Simulation summary

When amorphous Hf77Zr17Si6 oxynitride with 18% N is calculated with r²SCAN+rVV10 (remark: a learned potential made the glass), the mass per unit volume is 8.651 g cm⁻³, the Young's modulus is 155 GPa, the mean cation coordination number is 6.12, the average distance between bonded atoms is 2.102 Å and the energy of formation ΔE_f is -3.28 eV atom⁻¹.
When melt-quenched amorphous B₁₇Co₇₁Y₁₂ is calculated with r²SCAN (remark: a learned potential made the glass), the mass per unit volume is 7.453 g cm⁻³, the average number of nearest neighbors per atom is 11.8, the average distance between bonded atoms is 2.539 Å and the energy of formation ΔE_f is -0.0132 eV atom⁻¹.
When glassy Hf₀.₈₈Sr₀.₁₂OxNy (N/(N+O) = 0.11) is calculated with r²SCAN (remark: a learned potential made the glass), the ε_s is 17.9.
We ran r²SCAN with HSE06's shift on glassy Sn₀.₆₉Si₀.₂Hf₀.₁₁O₂ (remark: a learned potential made the glass) and found that its calculated band gap energy by the Tauc method is 3.03 eV and its index of refraction at 633 nm is 1.931.
We ran r²SCAN+rVV10 on glassy Si₀.₆₆B₀.₂₇Ba₀.₀₇OxNy (N/(N+O) = 0.19) (remark: a learned potential made the glass) and found that its mass per unit volume is 2.558 g cm⁻³, its Young's modulus is 69.7 GPa, its mean cation coordination number is 3.96, its average distance between bonded atoms is 1.762 Å and its energy of formation ΔE_f is -2.48 eV atom⁻¹.
We ran r²SCAN on amorphous Ge50Si14Se36 (remark: a learned potential made the glass) and found that its ε_s is 14.3.
When amorphous Si66Al17Y17 oxide is calculated with r²SCAN with HSE06's shift (remark: a learned potential made the glass), the calculated band gap energy by the Tauc method is 6.45 eV and the index of refraction at 633 nm is 1.587.
We ran r²SCAN+rVV10 on glassy Se₅₆Si₄₄ (remark: a learned potential made the glass) and found that its mass per unit volume is 3.191 g cm⁻³, its Young's modulus is 23.2 GPa, its average number of nearest neighbors per atom is 2.88, its average distance between bonded atoms is 2.310 Å and its energy of formation ΔE_f is -0.291 eV atom⁻¹.
We ran r²SCAN+rVV10 on glassy C-Si (30 at.% Si, balance C, density 2.770 g/cm³) (remark: a learned potential made the glass) and found that its Young's modulus is 269 GPa, its average distance between bonded atoms is 1.761 Å, its energy of formation ΔE_f is 0.506 eV atom⁻¹ and its calculated pressure is 0.54 GPa.
When melt-quenched amorphous Co₅₀Fe₂₁Nb₁₂Si₁₇ is calculated with r²SCAN (remark: a learned potential made the glass), the mass per unit volume is 7.879 g cm⁻³, the average number of nearest neighbors per atom is 12.5, the average distance between bonded atoms is 2.581 Å and the energy of formation ΔE_f is -0.0974 eV atom⁻¹.
We ran r²SCAN with HSE06's shift on glassy Hf₀.₅₄Si₀.₂₇Zr₀.₁₉O₂ (remark: a learned potential made the glass) and found that its calculated band gap energy by the Tauc method is 5.44 eV and its index of refraction at 633 nm is 1.942.
We ran r²SCAN with HSE06's shift on amorphous Zn61Sn32Al7 oxide (remark: a learned potential made the glass) and found that its index of refraction at 633 nm is 2.029.
When glassy Al₀.₇₈Hf₀.₁₄La₀.₀₈O₁.₅₇ is calculated with r²SCAN (remark: a learned potential made the glass), the ε_s is 11.2.
When glassy Ge₄₀S₅₄Te₆ is calculated with r²SCAN+rVV10 (remark: a learned potential made the glass), the mass per unit volume is 3.401 g cm⁻³, the Young's modulus is 24.4 GPa, the average number of nearest neighbors per atom is 2.76, the average distance between bonded atoms is 2.310 Å and the energy of formation ΔE_f is -0.212 eV atom⁻¹.
We ran r²SCAN on amorphous Hf60Ta40 oxide (remark: a learned potential made the glass) and found that its ε_s is 17.7.
When amorphous Hf48Ta27Mg25 oxide is calculated with r²SCAN (remark: a learned potential made the glass), the ε_s is 19.1.